intermetallic MgYAl (P31m), Ge substitutional on Al (Ge_Al) (next to 3 Mg and 6 Y), 1 in 9
functional: SCAN+rVV10
remark: doubtful: it includes the strain energy of another functional's geometry
substitution energy: -1.1 eV